Task: estimate the r²SCANh result for monoclinic Zn15PtSn8O32 (space group C2/m) (no spin).
Answer: calculated energy gap 1.12 eV

Q: What does HSE06 give for InGaSeS (space group R3m)?
A: The calculated energy gap is 1.71 eV.